Task: estimate the MEAM (force field) result for 2H-SiC in P6_3mc (from an initial WZ structure).
Answer: ΔE (vs. P3m1 phase) 3.53 meV/atom